DFT results

trigonal TiSiC2 (P3m1), As on the C site (As_C) (site 6 of 6), site fraction 1/24
functional: HSE06+D3(BJ)
theoretical maximum bandgap in the neighbourhood of the Fermi energy: 1.035 eV
theoretical E_gap (HOMO-LUMO): 0.000 eV

alpha-cristobalite silicon(IV) oxide (P41212), (100) slab, 5.0 Å thick film
functional: PBEsol
EA: 2.92 eV
measured: SiO2 (amorphous): electron affinity = 0.9 eV (300 K, approximate)

trigonal ordered W0.5Mo0.5N (P-3m1), (10-10) slab, 7.3 Å thick film
functional: PBEsol
WF: 4.65 eV

Pt4Pd (C2/m)
functional: PET-MAD-S 1.6 (machine-learned potential)
formation enthalpy: -0.03 eV/atom